Sr7Nb6O21 in R-3 by r2SCAN meta-GGA => intensity reflection coefficient at 450 nm 12 %, intensity reflection coefficient at 550 nm 9 %, intensity reflection coefficient at 633 nm 6 %, intensity reflection coefficient at 650 nm 6 %
Cu$_2$RhGe in Fmmm by r2SCAN meta-GGA => intensity reflection coefficient at 450 nm 50 %, intensity reflection coefficient at 550 nm 52 %, intensity reflection coefficient at 633 nm 53 %, intensity reflection coefficient at 650 nm 52 %
LaHfZrIr$_2$ in I$\bar{4}$m2 by r2SCAN meta-GGA => intensity reflection coefficient at 450 nm 43 %, intensity reflection coefficient at 550 nm 50 %, intensity reflection coefficient at 633 nm 54 %, intensity reflection coefficient at 650 nm 54 %
Sc$_6$CoSb$_2$ in P$\bar{6}$2m by r2SCAN meta-GGA => intensity reflection coefficient at 450 nm 40 %, intensity reflection coefficient at 550 nm 42 %, intensity reflection coefficient at 633 nm 46 %, intensity reflection coefficient at 650 nm 46 %
Zn5Ga4 in I4/mmm by r2SCAN meta-GGA => intensity reflection coefficient at 450 nm 87 %, intensity reflection coefficient at 550 nm 85 %, intensity reflection coefficient at 633 nm 86 %, intensity reflection coefficient at 650 nm 85 %
Ba$_2$Ni$_2$Ga$_3$ in C2/m by r2SCAN meta-GGA => intensity reflection coefficient at 450 nm 44 %, intensity reflection coefficient at 550 nm 51 %, intensity reflection coefficient at 633 nm 51 %, intensity reflection coefficient at 650 nm 51 %
Ta$_6$W$_5$Ir in Immm by r2SCAN meta-GGA => intensity reflection coefficient at 450 nm 51 %, intensity reflection coefficient at 550 nm 55 %, intensity reflection coefficient at 633 nm 59 %, intensity reflection coefficient at 650 nm 60 %
La$_2$Ir$_3$Ga in R$\bar{3}$m by r2SCAN meta-GGA => intensity reflection coefficient at 450 nm 52 %, intensity reflection coefficient at 550 nm 52 %, intensity reflection coefficient at 633 nm 56 %, intensity reflection coefficient at 650 nm 58 %
Pd3PtSe8 in R-3m by r2SCAN+rVV10 => intensity reflection coefficient at 450 nm 51 %, intensity reflection coefficient at 550 nm 53 %, intensity reflection coefficient at 633 nm 50 %, intensity reflection coefficient at 650 nm 50 %
tetragonal antiperovskite Cr$_3$AsN by r2SCAN meta-GGA => intensity reflection coefficient at 450 nm 48 %, intensity reflection coefficient at 550 nm 49 %, intensity reflection coefficient at 633 nm 50 %, intensity reflection coefficient at 650 nm 51 %
Mg$_2$Ga$_6$Ge in Immm by r2SCAN meta-GGA => intensity reflection coefficient at 450 nm 85 %, intensity reflection coefficient at 550 nm 84 %, intensity reflection coefficient at 633 nm 85 %, intensity reflection coefficient at 650 nm 85 %
AuBi$_2$Te in R$\bar{3}$m by r2SCAN+rVV10 => intensity reflection coefficient at 450 nm 80 %, intensity reflection coefficient at 550 nm 81 %, intensity reflection coefficient at 633 nm 84 %, intensity reflection coefficient at 650 nm 85 %